According to r2SCAN+rVV10, melilite-type Ba2ZnGe2O7 has a bulk modulus of 86 GPa.

At the r2SCAN level, Y2Co2Ga (Immm) shows a bulk modulus of 89 GPa.

At the r2SCAN level, hexagonal K2Ba2Te2O9 (P63/mmc, no. 194) shows a bulk modulus of 67 GPa.

At the r2SCAN level, CeB12 (Fm-3m) shows a bulk modulus of 226 GPa.

At the r2SCAN level, orthorhombic HfFeSi2 (Immm, no. 71) shows a bulk modulus of 151 GPa.

At the r2SCAN+rVV10 level, gamma-molybdenum monocarbide shows a bulk modulus of 370 GPa.

According to r2SCAN, Bi3Cd5O12 (R-3) has a bulk modulus of 117 GPa.

At the r2SCAN+rVV10 level, Na6LiBa2 (C2/m) shows a bulk modulus of 9 GPa.

At the r2SCAN+U level, monoclinic ZnNi7B16O32 (C2, no. 5) shows a bulk modulus of 207 GPa.

At the r2SCAN level, ScO (Fm-3m) shows a bulk modulus of 193 GPa.

According to r2SCAN+U, triclinic Sc2V3O8 (P-1, no. 2) has a bulk modulus of 188 GPa.

According to r2SCAN, tetragonal Pd8Se (I4/mmm, no. 139) has a bulk modulus of 171 GPa.

According to r2SCAN+rVV10, orthorhombic BiSc7S5 (Cmcm, no. 63) has a bulk modulus of 98 GPa.

According to r2SCAN, La3As2Se (Immm) has a bulk modulus of 71 GPa.

According to r2SCAN+rVV10, rhombohedral Pb4Bi2Te7 (R-3m, no. 166) has a bulk modulus of 36 GPa.

At the r2SCAN+rVV10 level, tetragonal CaNdTe2 (P4/mmm, no. 123) shows a bulk modulus of 54 GPa.

At the r2SCAN level, Mn2Fe7 (P-3m1) shows a bulk modulus of 140 GPa.

According to r2SCAN, Ti2PbC MAX phase has a bulk modulus of 129 GPa.

At the r2SCAN level, tetragonal ordered HgGe0.5Si0.5P2 (I-4, no. 82) shows a bulk modulus of 80 GPa.

According to r2SCAN, rhombohedral LuAuO2 (R-3m, no. 166) has a bulk modulus of 134 GPa.

At the r2SCAN level, hexagonal LuPt2B (P6222, no. 180) shows a bulk modulus of 182 GPa.

According to r2SCAN, tetragonal Rh4Zn3Al (P4/mmm, no. 123) has a bulk modulus of 202 GPa.

At the r2SCAN level, GaSn2Bi (I-42d) shows a bulk modulus of 42 GPa.

At the r2SCAN+U level, monoclinic Li4Ni3Ti3O7(TeO6)(TeO3) (Cm, no. 8) shows a bulk modulus of 114 GPa.

According to r2SCAN, monoclinic AlMoO3 (P21/m, no. 11) has a bulk modulus of 148 GPa.

According to r2SCAN, CeCu4Al2 (I4/mmm) has a bulk modulus of 105 GPa.

According to r2SCAN+rVV10, Ga2GeTe (I-42d) has a bulk modulus of 56 GPa.

At the r2SCAN level, rhombohedral magnesium hexafluorostannate (R-3, no. 148) shows a bulk modulus of 22 GPa.

At the r2SCAN level, cubic Ti4P3 (I-43d, no. 220) shows a bulk modulus of 158 GPa.

At the r2SCAN level, tetragonal LiTi2Al3 (P4/mmm, no. 123) shows a bulk modulus of 77 GPa.

According to r2SCAN, rhombohedral Mo3C2 (R-3c, no. 167) has a bulk modulus of 312 GPa.

At the r2SCAN+D4 level, ZnSb4(NH3)6S7 (P-1) shows a bulk modulus of 19 GPa.